Calculated properties

Crystal, Space group, System, Theory, Remark, Result
Pt2AgGa2(100) surface, "P4/mbm, #127", 11.1 Å thick, r²SCAN, -, density of states within about 0.2 eV of the Fermi energy 0.281 states/eV per atom
ordered Hf0.75Ti0.25Au, "Fmm2, #42", -, PBEsol, doubtful: two programs disagree under PBEsol, magnetization M 0.3 Bohr magnetons per atom
Al4Se3SCl4, "P3m1, #156", -, PBEsol+D3, -, electron effective mass m* 0.28 m₀
Zr4SeS, C2/m, -, PET-OMAD-S (machine-learned potential), -, transverse acoustic velocity v_T in polycrystalline form 2.760 km s⁻¹; Debye temperature derived from elastic moduli 335.8 K
V5Ni, "C2/m, #12", "Ta_V defect (site 1 of 3), 1 out of 20", r²SCAN, -, lattice constant a 4.208 Å; b-axis lattice constant 12.19 Å; length of lattice vector c 3.018 Å; average nearest-neighbor distance at the 8-coordinate dopant site 2.630 Å; change in average atomic volume 1.700 %
Ca2Zn3Ge, "Pmc2_1, #26", -, r²SCAN, -, average volume per atom 20 A^3/atom
EuCu2Al, "C2/m, #12", -, HISS, -, density of states within about 0.4 eV of the Fermi energy 0.375 states/eV per atom; near-E_F spin polarization -1.42 %; largest on-site spin moment 6.988 Bohr magnetons
Mg2Cd3S5, Imm2, "(100) surface, 8.1 Å film", mTASK, -, CBM depth below vacuum 2.3 eV
Fe3CoSi4, "R3, #146", -, r²SCAN, -, density of states within about 0.4 eV of the Fermi energy 0.423 states/eV per atom; near-E_F spin polarization -49.10 %; largest on-site spin moment 1.146 Bohr magnetons
IrRhZnGa, F-43m, "(110) surface, 8.5 Å film", LDA, doubtful, density of states within about 0.2 eV of the Fermi energy 0.568 states/eV per atom
MgZnGa, "P-6m2, #187", "Ag_Zn defect, 1 out of 12", r²SCAN, doubtful: the cell's symmetry or starting geometry may have kept it from a lower structure, substitutional energy -0.2 eV
LaCu2SnSb(110) surface, "P4/nmm, #129", 8.8 Å thick, PBEsol, "doubtful: the cells may differ in a second way, such as a distortion that only some of them made, so their differences needn't come from the stated change", γ_surf 0.9 J m⁻²